Simulation summary

| formula | system | theory | result |
|---|---|---|---|
| pair of neutral Rb and Pb atoms in vacuum | lowest electronic state located, positive if the negative end points away from Pb | scalar-relativistic r2SCAN | μ(R = 0.8 Å) -4.88 D; μ(R = 0.9 Å) -4.70 D; μ(R = 1 Å) -4.89 D; μ(R = 1.1 Å) -5.31 D; μ(R = 1.2 Å) -5.82 D; μ(R = 1.3 Å) -6.28 D |
| I in place of one Si atom 4.9 Å below the Ni/Si-terminated NiSi(111) surface | axes b < a < c | rev-vdW-DF2 | Δz of I from the topmost clean-surface atoms (positive outward) -4.81 angstrom; displacement Δr of I from its nominal lattice site 0.14 angstrom; I–Ni nearest-neighbour distance 2.44 angstrom; I–Si nearest-neighbour distance 2.91 angstrom; partial charge on I from Bader analysis 0.04 e; maximum host-atom displacement 0.33 angstrom |